With GGA-PBEsol, we obtain for ordered CdSe0.5Te0.5 (P-4m2, tetragonal) (+1% (001) biaxial strain) a ΔE vs. the undeformed cell of 0.684 meV/atom and a mean in-plane normal stress in the tension-positive convention of 0.406 GPa.